r²SCAN run on Mn₂Gd₂O₅S₂ in I4/mmm, tetragonal finished: V/N = 14.4 Å3/atom
r²SCAN run on GaPb₄Sb₃O₁₃ in R3m, rhombohedral finished: V/N = 13.7 Å3/atom
r²SCAN run on InCu₅Pt₆ in P2/m, monoclinic finished: V/N = 14.1 Å3/atom
r²SCAN run on LiY3Rh2 in P-3m1 finished: V/N = 20.9 Å3/atom